Crystal  Case  Theory  Remark  Result
amorphous mixed oxide of indium, gallium and zinc in the atomic proportions 2:1:1  Ga atom (bonded to 5 O at 1.89 to 1.96 Å), undefected host, quenched structure no. 2  r²SCAN  such values missed their lab check; a learned potential made the glass  ⁷¹Ga NMR quadrupolar coupling parameter C_Q 12.8 MHz; electric-field-gradient (EFG) asymmetry η 0.50
Ga-Zn-O in the amorphous phase (Ga:Zn at. ratio 2:1)  Ga atom (bonded to 4 O; 3.31 Å from the defect) at an O vacancy holding one H (charge +1; as H on metal; the missing O was bonded to 2 Ga and 1 Zn; nearest metals Ga at 1.8 Å, Zn at 2.2 Å, Ga at 2.8 Å, Ga at 3.1 Å and Ga at 3.3 Å)  HSE06 on r2SCAN geometries  such values missed their lab check; a learned potential made the glass  ⁷¹Ga NMR quadrupolar coupling parameter C_Q -16.5 MHz
In-Ga-O in the amorphous phase (In:Ga at. ratio 3:1)  Ga atom (bonded to 5 O; 2.77 Å from the defect) at interstitial H (charge -1; as H on metal; nearest metals In at 1.8 Å, In at 1.9 Å, Ga at 2.8 Å, Ga at 3.0 Å and Ga at 3.7 Å)  r²SCAN  such values missed their lab check; a learned potential made the glass; usually not the lowest form at this charge  ⁷¹Ga NMR quadrupolar coupling parameter C_Q 16.7 MHz; electric-field-gradient (EFG) asymmetry η 0.53
Ga$_{2}$O$_{3}$ in the amorphous state  Ga atom (bonded to 4 O at 1.83 to 1.87 Å) (the 2nd highest in coupling of 3 such), undefected host, quenched structure no. 1  HSE06 on r2SCAN geometries  such values missed their lab check; a learned potential made the glass  ⁷¹Ga NMR quadrupolar coupling parameter C_Q -14.4 MHz
InGaZnO$_{4}$ in the amorphous state  Ga atom (bonded to 4 O; 3.65 Å from the defect) at interstitial H (charge -1; as a hydroxyl; nearest metals Ga at 2.5 Å, Zn at 2.7 Å, In at 3.0 Å, In at 3.2 Å and Zn at 3.6 Å)  r²SCAN  such values missed their lab check; a learned potential made the glass; metals trap two of the electrons, and in HSE06 such forms are almost never as stable as charge +1; includes a lasting rearrangement of the glass  ⁷¹Ga NMR quadrupolar coupling parameter C_Q -9.3 MHz; electric-field-gradient (EFG) asymmetry η 0.79
In-Ga-O in the amorphous phase (In:Ga at. ratio 2:1)  Ga atom (bonded to 4 O at 1.81 to 1.86 Å), undefected host, quenched structure no. 2  HSE06 on r2SCAN geometries  such values missed their lab check; a learned potential made the glass  ⁷¹Ga NMR quadrupolar coupling parameter C_Q 13.2 MHz
amorphous mixed oxide of indium, gallium and zinc in the atomic proportions 1:3:6  Ga atom (bonded to 4 O; 3.73 Å from the defect) at an O vacancy holding two H (charge +2; as one H on metal and a hydroxyl; the missing O was bonded to 1 Ga and 3 Zn; nearest metals Ga at 1.8 Å, Zn at 2.1 Å, Zn at 2.3 Å, Zn at 2.8 Å and Zn at 3.3 Å)  r²SCAN  such values missed their lab check; a learned potential made the glass; the structure isn't a minimum in HSE06  ⁷¹Ga NMR quadrupolar coupling parameter C_Q 10.9 MHz; electric-field-gradient (EFG) asymmetry η 0.31
amorphous mixed oxide of indium, gallium and zinc in the atomic proportions 2:3:1  Ga atom (neighbours O at 1.87, 1.90, 1.93 and 1.97 Å; H at 1.69 Å; nearest metal Ga at 2.91 Å; 1.69 Å from the defect) at an O vacancy holding one H (charge +1; as H on metal; the missing O was bonded to 1 In and 2 Ga; nearest metals Ga at 2.0 Å, In at 2.0 Å, Ga at 2.4 Å, Ga at 3.5 Å and Zn at 3.5 Å)  r²SCAN  such values missed their lab check; a learned potential made the glass  ⁷¹Ga NMR quadrupolar coupling parameter C_Q 15.0 MHz; electric-field-gradient (EFG) asymmetry η 0.40